Simulation summary

| Crystal | Symmetry | System | Functional | Remark | Result |
|---|---|---|---|---|---|
| RbNbI6 | R-3 | - | r²SCAN | - | mean atomic volume 43 Å^3/atom |
| MgRh4Zr3(11-20) surface | R-3m, no. 166 | 11.4-Å-thick slab | r²SCAN | - | average nearest-neighbor distance ⟨d_NN⟩ 2.694 Å; geometric slab thickness excluding atomic radii 9.628 Å; minimum distance between any two atoms 2.587 Å |
| Ge3RuSr(100) surface | I4mm, no. 107 | 6.6-Å-thick slab | PBEsol | - | vacuum work function 3.9 eV |
| ordered Rb0.5Na2.5As(010) surface | Immm, no. 71 | 8.9-Å-thick slab | sX-LDA | - | calculated E_g 0.4 eV |
| PdAgCu4Sn2 | Pm | neutral Cu vacancy (site 3 of 4), 32-atom cell | r2SCAN+SOC | - | electronic density of states near the Fermi level (within about 0.4 eV) 0.313 states/eV per atom |
| IrRh8 | I4/mmm | (001) surface, 3.8 Å film | PBEsol | - | surface energy per unit area 2.9 J/m² |
| CaTaN2 | R-3m | (10-10) surface, 4.5 Å film | rev-vdW-DF2 | - | electronic density of states near the Fermi level (within about 0.2 eV) 0.394 states/eV per atom |
| Sc5GaTe4 | I4/m | (110) surface, 12.9 Å film | mBEEF | - | electronic density of states near the Fermi level (within about 0.2 eV) 0.528 states/eV per atom |
| GaTi6Zn | P4/mmm, no. 123 | neutral zinc antisite on the titanium site (Zn_Ti) (next to 4 Ga and 8 Ti), 32 atoms per supercell, pure elements as reference | HSE06 | doubtful: it includes the strain energy of another functional's geometry | formation energy 0.2 eV |
| Cd2MgO4Zn | Pmmm, no. 47 | - | SevenNet-0 (machine-learned potential) | - | mean atomic volume 12 Å^3/atom |
| Zr2Ni2In | Cmmm | - | HSE06 | doubtful: it includes the strain energy of another functional's geometry | formation enthalpy -0.5 eV atom⁻¹ |
| Ta2Se | P4/nmm | Ge substituting for Ta (13-fold site), 1 in 16 | r2SCAN+D3(BJ) | - | electronic density of states near the Fermi level (within about 0.4 eV) 0.459 states/eV per atom |